Calculations on gaseous Mn(MeCp)(CO)2 (name: dicarbonyl(methylcyclopentadienyl)manganese) with binary-encounter-Bethe (BEB) theory on Hartree-Fock orbitals with an ωB97M-V threshold (remark: not checked against measurements; Hartree-Fock's electronic state may differ from DFT's; a ground state's spin is unsure) yield a σ_ion (total, electron impact, 8 eV) of 0.186 Å², a σ_ion (total, electron impact, 10 eV) of 0.635 Å², a σ_ion (total, electron impact, 12 eV) of 1.48 Å², a σ_ion (total, electron impact, 15 eV) of 2.70 Å², a σ_ion (total, electron impact, 20 eV) of 6.15 Å² and a σ_ion (total, electron impact, 30 eV) of 12.4 Å².

Calculations on gaseous Al(EtCp) (name: (ethylcyclopentadienyl)aluminium) with binary-encounter-Bethe (BEB) theory on Hartree-Fock orbitals with an ωB97M-V threshold (remark: not checked against measurements) yield a σ_ion (total, electron impact, 8 eV) of 0.0688 Å², a σ_ion (total, electron impact, 10 eV) of 1.21 Å², a σ_ion (total, electron impact, 12 eV) of 2.68 Å², a σ_ion (total, electron impact, 15 eV) of 4.70 Å², a σ_ion (total, electron impact, 20 eV) of 8.68 Å² and a σ_ion (total, electron impact, 30 eV) of 14.3 Å².

With binary-encounter-Bethe (BEB) theory on Hartree-Fock orbitals with an ωB97M-V threshold, we obtain for gaseous PMe2 (name: dimethylphosphorus) (remark: not checked against measurements) a σ_ion (total, electron impact, 8 eV) of 0.00315 Å², a σ_ion (total, electron impact, 10 eV) of 0.341 Å², a σ_ion (total, electron impact, 12 eV) of 0.935 Å², a σ_ion (total, electron impact, 15 eV) of 1.92 Å², a σ_ion (total, electron impact, 20 eV) of 4.12 Å² and a σ_ion (total, electron impact, 30 eV) of 7.19 Å².

With binary-encounter-Bethe (BEB) theory on Hartree-Fock orbitals with an ωB97M-V threshold, we obtain for gaseous Ru(CO)3(py) (name: tricarbonyl(pyridine)ruthenium) (remark: not checked against measurements; Hartree-Fock's electronic state may differ from DFT's) a σ_ion (total, electron impact, 8 eV) of 0.167 Å², a σ_ion (total, electron impact, 10 eV) of 0.873 Å², a σ_ion (total, electron impact, 12 eV) of 2.07 Å², a σ_ion (total, electron impact, 15 eV) of 4.08 Å², a σ_ion (total, electron impact, 20 eV) of 8.23 Å² and a σ_ion (total, electron impact, 30 eV) of 15.8 Å².

Calculations on gaseous TaCl3 (name: tantalum trichloride) with binary-encounter-Bethe (BEB) theory on Hartree-Fock orbitals with an ωB97M-V threshold (remark: not checked against measurements; Hartree-Fock's electronic state may differ from DFT's; a ground state's spin is unsure; spin-contaminated) yield a σ_ion (total, electron impact, 8 eV) of 0.0390 Å², a σ_ion (total, electron impact, 10 eV) of 0.502 Å², a σ_ion (total, electron impact, 12 eV) of 0.927 Å², a σ_ion (total, electron impact, 15 eV) of 2.14 Å², a σ_ion (total, electron impact, 20 eV) of 5.60 Å² and a σ_ion (total, electron impact, 30 eV) of 9.86 Å².

Calculations on gaseous Ta(NH2)2 (name: diamidotantalum) with binary-encounter-Bethe (BEB) theory on Hartree-Fock orbitals with an ωB97M-V threshold (remark: not checked against measurements; Hartree-Fock's electronic state may differ from DFT's) yield a σ_ion (total, electron impact, 8 eV) of 0.374 Å², a σ_ion (total, electron impact, 10 eV) of 1.30 Å², a σ_ion (total, electron impact, 12 eV) of 2.26 Å², a σ_ion (total, electron impact, 15 eV) of 3.77 Å², a σ_ion (total, electron impact, 20 eV) of 6.01 Å² and a σ_ion (total, electron impact, 30 eV) of 8.82 Å².

Calculations on gaseous Hf(NH2)3 (name: triamidohafnium) with binary-encounter-Bethe (BEB) theory on Hartree-Fock orbitals with an ωB97M-V threshold (remark: not checked against measurements; Hartree-Fock's electronic state may differ from DFT's) yield a σ_ion (total, electron impact, 8 eV) of 0.610 Å², a σ_ion (total, electron impact, 10 eV) of 1.10 Å², a σ_ion (total, electron impact, 12 eV) of 1.98 Å², a σ_ion (total, electron impact, 15 eV) of 3.46 Å², a σ_ion (total, electron impact, 20 eV) of 6.11 Å² and a σ_ion (total, electron impact, 30 eV) of 9.58 Å².

Calculations on gaseous BMeBr (name: bromo(methyl)boron) with binary-encounter-Bethe (BEB) theory on Hartree-Fock orbitals with an ωB97M-V threshold (remark: not checked against measurements) yield a σ_ion (total, electron impact, 8 eV) of 0.0241 Å², a σ_ion (total, electron impact, 10 eV) of 0.308 Å², a σ_ion (total, electron impact, 12 eV) of 0.616 Å², a σ_ion (total, electron impact, 15 eV) of 1.69 Å², a σ_ion (total, electron impact, 20 eV) of 3.83 Å² and a σ_ion (total, electron impact, 30 eV) of 6.62 Å².